With LC-ωPBE-D3(BJ)/SMD//B3LYP-D4 with no outer waters and a literature proton hydration energy, we obtain for the dissociation of [Ir(H2O)6]³⁺ into [Ir(OH)(H2O)5]²⁺ and H⁺ in water (remark: the same calculation in ωB97M-V/SMD missed its lab check; the method's mean absolute error on like measurements is 4.1 log units) a pKa at 25 °C of -0.6. Calculations on the deprotonation of [AlF3(H2O)3] in water to give [AlF3(OH)(H2O)]⁻, H2O and H⁺ with PBE0-D3(BJ)/SMD//B3LYP-D4 with 12 explicit outer waters (remark: the same calculation in ωB97M-V/SMD missed its lab check; the method's mean absolute error on like measurements is 2.2 log units) yield a pKa at 25 °C of 5.9. Calculations on the aqueous equilibrium HCl ⇌ Cl⁻ + H⁺ with DLPNO-CCSD(T)/CBS//B3LYP-D4 plus ωB97M-V/SMD solvation with no outer waters and a literature proton hydration energy (remark: the same calculation in ωB97M-V/SMD missed its lab check; the method's mean absolute error on like measurements is 3.2 log units) yield a pKa at 25 °C of 1.1. Calculations on [IrCl(H2O)5]2+ = [IrCl(OH)(H2O)4]+ + H+ (aqueous) with DLPNO-CCSD(T)/CBS//B3LYP-D4 plus ωB97M-V/SMD solvation with no outer waters and a literature proton hydration energy (remark: the same calculation in ωB97M-V/SMD missed its lab check; the method's mean absolute error on like measurements is 4.4 log units; a structure keeps a stray imaginary mode) yield a pKa at 25 °C of 0.3. With ωB97M-V/C-PCM//B3LYP-D4 with no outer waters and a literature proton hydration energy, we obtain for [CoF(H2O)5]2+ = [CoF(OH)(H2O)4]+ + H+ (aqueous) (remark: the same calculation in ωB97M-V/SMD missed its lab check) a pKa at 25 °C of -10.0. Calculations on aqueous dissociation ([Mn(NH3)3(H2O)3]^2+ = [Mn(NH3)3(OH)(H2O)]^+ + H2O + H^+) with ωB97M-V/SMD//B3LYP-D4 with 12 explicit outer waters (remark: this method missed its lab check; the method's mean absolute error on like measurements is 1.6 log units) yield a pKa at 25 °C of 10.6 and a standard Gibbs energy of reaction at 25 °C of 60.7 kJ/mol. Calculations on the deprotonation of [Cu(HSO4)(H2O)3] in water to give [Cu(SO4)(H2O)2]⁻, H2O and H⁺ (ligand, in any protonation state: sulfate) with PBE0-D3(BJ)/SMD//B3LYP-D4 with 12 explicit outer waters (remark: the same calculation in ωB97M-V/SMD missed its lab check; the method's mean absolute error on like measurements is 2.2 log units; a species often fell apart among outer waters) yield a pKa at 25 °C of -0.4. Calculations on the dissociation of [Ga(NH2OH)(H2O)5]³⁺ into [Ga(NH2OH)(OH)(H2O)4]²⁺ and H⁺ in water (ligand, in any protonation state: hydroxylamine) with PBE0-D3(BJ)/SMD//B3LYP-D4 with no outer waters and a literature proton hydration energy (remark: the same calculation in ωB97M-V/SMD missed its lab check; the method's mean absolute error on like measurements is 4.1 log units) yield a pKa at 25 °C of -2.2. Calculations on the loss of H⁺ from [VOF4(H2O)]⁻ to give [VOF4(OH)]²⁻ in aqueous solution with r2SCAN-D4/SMD//B3LYP-D4 with 12 explicit outer waters (remark: the same calculation in ωB97M-V/SMD missed its lab check; the method's mean absolute error on like measurements is 2.6 log units) yield a pKa at 25 °C of 6.2. With LC-ωPBE-D3(BJ)/SMD//B3LYP-D4 with no outer waters and a literature proton hydration energy, we obtain for the aqueous equilibrium [WO2(HPO4)(OH)(H2O)2]⁻ ⇌ [WO2(HPO4)(OH)2(H2O)]²⁻ + H⁺ (ligand, in any protonation state: phosphate) (remark: the same calculation in ωB97M-V/SMD missed its lab check; the method's mean absolute error on like measurements is 4.1 log units) a pKa at 25 °C of 5.5. With r2SCAN-D4/SMD//B3LYP-D4 with no outer waters and a literature proton hydration energy, we obtain for the aqueous equilibrium [TeO(OH)5]⁻ ⇌ [TeO2(OH)4]²⁻ + H⁺ (remark: the same calculation in ωB97M-V/SMD missed its lab check; the method's mean absolute error on like measurements is 4.0 log units) a pKa at 25 °C of 15.8. With PBE0-D3(BJ)/SMD//B3LYP-D4 with 12 explicit outer waters, we obtain for the acid dissociation [Ru(C2H6O7P2)(H2O)4]⁺ ⇌ [Ru(C2H5O7P2)(H2O)4] + H⁺ in water (ligand, in any protonation state: 1-hydroxyethane-1,1-diphosphonate) (remark: the same calculation in ωB97M-V/SMD missed its lab check; the method's mean absolute error on like measurements is 2.2 log units) a pKa at 25 °C of -1.1. Calculations on the dissociation of aqueous NH4⁺ into H⁺ and NH3 with ωB97M-V/SMD//B3LYP-D4 with no outer waters and a literature proton hydration energy (remark: this method missed its lab check; the method's mean absolute error on like measurements is 3.0 log units) yield a pKa at 25 °C of 5.9 and a standard Gibbs energy of reaction at 25 °C of 33.6 kJ/mol. Calculations on [Cu(C3H4N2)(H2O)4]2+ = [Cu(C3H4N2)(OH)(H2O)3]+ + H+ (aqueous) (ligand, in any protonation state: imidazole) with PBE0-D3(BJ)/SMD//B3LYP-D4 with 12 explicit outer waters (remark: the same calculation in ωB97M-V/SMD missed its lab check; the method's mean absolute error on like measurements is 2.2 log units) yield a pKa at 25 °C of 5.5. With PBE0-D3(BJ)/SMD//B3LYP-D4 with no outer waters and a literature proton hydration energy, we obtain for the acid dissociation [Al(C6H5O7)(H2O)3] ⇌ [Al(C6H5O7)(OH)(H2O)2]⁻ + H⁺ in water (ligand, in any protonation state: citrate) (remark: the same calculation in ωB97M-V/SMD missed its lab check; the method's mean absolute error on like measurements is 4.1 log units) a pKa at 25 °C of 5.2. Calculations on the dissociation CH4O3S ⇌ CH3O3S⁻ + H⁺ in water (ligand, in any protonation state: methanesulfonate) with ωB97M-V/C-PCM//B3LYP-D4 with no outer waters and a literature proton hydration energy (remark: the same calculation in ωB97M-V/SMD missed its lab check) yield a pKa at 25 °C of -4.8. Calculations on the aqueous deprotonation with ligand loss [Cd(OH)(H2O)5]⁺ → [Cd(OH)2(H2O)3] + H2O + H⁺ with ωB97M-V/SMD//B3LYP-D4 with no outer waters and a literature proton hydration energy (remark: this method missed its lab check; the method's mean absolute error on like measurements is 4.1 log units) yield a pKa at 25 °C of 9.2 and a standard Gibbs energy of reaction at 25 °C of 52.5 kJ/mol. With r2SCAN-D4/SMD//B3LYP-D4 with 12 explicit outer waters, we obtain for aqueous dissociation ([Sn(C3H4N2)(H2O)3]^2+ = [Sn(C3H4N2)(OH)(H2O)]^+ + H2O + H^+) (ligand, in any protonation state: imidazole) (remark: the same calculation in ωB97M-V/SMD missed its lab check; the method's mean absolute error on like measurements is 2.6 log units) a pKa at 25 °C of -2.5. With ωB97M-V/C-PCM//B3LYP-D4 with no outer waters and a literature proton hydration energy, we obtain for the aqueous deprotonation C3H6NO2S⁻ → C3H5NO2S²⁻ + H⁺ (ligand, in any protonation state: L-cysteinate) (remark: the same calculation in ωB97M-V/SMD missed its lab check) a pKa at 25 °C of 14.9. Calculations on the acid dissociation [Hg(OH)2(H2O)] ⇌ [Hg(OH)3]⁻ + H⁺ in water with ωB97M-V/SMD//B3LYP-D4 with 12 explicit outer waters (remark: this method missed its lab check; the method's mean absolute error on like measurements is 1.6 log units) yield a pKa at 25 °C of 13.4 and a standard Gibbs energy of reaction at 25 °C of 76.6 kJ/mol. Calculations on the loss of H⁺ from [Cu(OH)3(H2O)]⁻ to give [Cu(OH)4]²⁻ in aqueous solution with LC-ωPBE-D3(BJ)/SMD//B3LYP-D4 with no outer waters and a literature proton hydration energy (remark: the same calculation in ωB97M-V/SMD missed its lab check; the method's mean absolute error on like measurements is 4.1 log units) yield a pKa at 25 °C of 18.0. Calculations on the dissociation C4H7NO4 ⇌ C4H6NO4⁻ + H⁺ in water (ligand, in any protonation state: L-aspartate) with r2SCAN-D4/SMD//B3LYP-D4 with no outer waters and a literature proton hydration energy (remark: the same calculation in ωB97M-V/SMD missed its lab check; the method's mean absolute error on like measurements is 3.4 log units) yield a pKa at 25 °C of 7.0. Calculations on the loss of H⁺ from [WO3(H3SiO4)]⁻ to give [WO3(H2SiO4)]²⁻ in aqueous solution (ligand, in any protonation state: silicate) with PBE0-D3(BJ)/SMD//B3LYP-D4 with no outer waters and a literature proton hydration energy (remark: the same calculation in ωB97M-V/SMD missed its lab check; the method's mean absolute error on like measurements is 4.1 log units) yield a pKa at 25 °C of 15.8. With LC-ωPBE-D3(BJ)/SMD//B3LYP-D4 with no outer waters and a literature proton hydration energy, we obtain for the dissociation of aqueous C6H16NO3⁺ into H⁺ and C6H15NO3 (ligand, in any protonation state: triethanolamine) (remark: the same calculation in ωB97M-V/SMD missed its lab check; the method's mean absolute error on like measurements is 3.8 log units) a pKa at 25 °C of 11.8.